compound; system; method; remark; transition level above valence band of In0.5Ga0.5As (-1/-2) [eV]
a Ga vacancy near the interface of Al2O3 on In0.5Ga0.5As(110); 5.0 Å into the In0.5Ga0.5As from interface 1, the upper (110) face of In0.5Ga0.5As against Al2O3, at a site bonded to 4 As; TASK; "one site in one model; a metastable level in HSE06; not converged with the cell's size; the same calculation in HSE06 missed its lab check"; 0.03